DFT results

compound  symmetry  functional  colour CIELAB (L*)  colour CIELAB (a*)  colour CIELAB (b*)  colour CIELAB (C*)
Sc$_{4}$Pt$_{3}$Au  R-3m  r²SCAN  73  4  36  36
Mg2PtAg  Pmmm  r²SCAN  87  3  4  5